rev-vdW-DF2 predicts that Nb (Im-3m) (remark: has imaginary modes) has a minimum Nb-Nb distance of 2.851 angstrom.